DFT results

compound; case; method; remark; result
bare RuAl(110); "S atom (in C2H5S; bonded to C, and to 2 Ru of the surface) of reacted EtSH (split into C2H5S (on Ru) and H (on Ru)), coverage 1.00 per nm²"; PBEsol ΔSCF on r2SCAN+rVV10 geometries; "not checked against measurements; other products may be lower"; core-level S 2p3/2 binding-energy shift (relative to S bonded to H and C in gaseous EtSH, after adding the adsorbate-free surface's work function) -2.06 eV
bare amorphous InGaZnO4 substrate; "S atom (in SH; bonded to H, and to 2 Zn of the surface) of reacted H2S (split into SH (on Zn) and H (on O)), θ = 0.86 nm⁻²"; HSE06 ΔSCF on r2SCAN+rVV10 geometries; "not checked against measurements; one small patch, and a learned potential made the glass; other products may be lower"; S 2p3/2 chemical shift referenced to the sulfur atom bonded to 2 H in the free H2S molecule -1.53 eV
clean CoSi2(111) surface with Si–Co–Si trilayer termination; "S atom (in SH; bonded to H, and to Si and Co of the surface) of reacted H2S (split into SH (on Co and Si) and H (on Co)), θ = 0.91 nm⁻²"; RPBE ΔSCF on r2SCAN+rVV10 geometries; "not checked against measurements; other products may be lower"; sulfur 2p3/2 core-electron binding energy shift (ΔCEBE) from S bonded to 2 H in gaseous H2S, after addition of the work function of the surface without adsorbate -2.55 eV
amorphous SiO2 with 4.1 OH groups/nm²; "S atom (in CH3O3S; bonded to 3 O and C) of the adsorbed product of the step OH* + MeSO3H → O3SMe* + H2O, θ = 0.69 nm⁻²"; PBEsol ΔSCF on r2SCAN+rVV10 geometries; "not checked against measurements; one small patch, and a learned potential made the glass; the surface is metastable, as it has a lower form; the product may have lower forms"; S 2p3/2 core-level shift (CLS) referenced to S with 3 O and one C as bonded neighbors in the free methanesulfonic acid molecule -0.04 eV